First-principles data

[scalar-relativistic r²SCAN] an isolated pair of neutral Tc and Re atoms, lowest electronic state found, the interaction energy over the bare nuclei's repulsion (remark: not checked against measurements): screening function φ(0.35 Å) = 0.0809, screening function φ(0.4 Å) = 0.0633, screening function φ(0.45 Å) = 0.0496, screening function φ(0.5 Å) = 0.0388, screening function φ(0.6 Å) = 0.0249, screening function φ(0.7 Å) = 0.0166